Simulation summary

We ran HSE06 on NaAcPb2SeS3 (space group Imm2) and found that its energy of mixing ΔE<sub>mix</sub> (reference states: NaAcPb<sub>2</sub>S<sub>4</sub> and NaAcPb<sub>2</sub>Se<sub>4</sub>, both in space group I-4m2) is 16.34 meV atom⁻¹.